{"compound": "C2 Ge2 Nb1 Si3", "space_group": "P3m1", "method": "GGA-PBE", "calculated density [g cm⁻³]": 4.965, "nearest-neighbor distance averaged over all atoms [Å]": 2.129, "lattice parameter a [Å]": 3.107, "lattice parameter c [Å]": 13.86, "Nb-site bond length averaged over the 10 nearest neighbours [Å]": 2.937}
{"compound": "As2 S3 Y4", "space_group": "P-6m2", "method": "GGA-PBEsol", "calculated density [g cm⁻³]": 4.523, "nearest-neighbor distance averaged over all atoms [Å]": 2.715, "lattice parameter a [Å]": 8.172, "lattice parameter c [Å]": 3.820, "S-site bond length averaged over the 4 nearest neighbours [Å]": 2.644}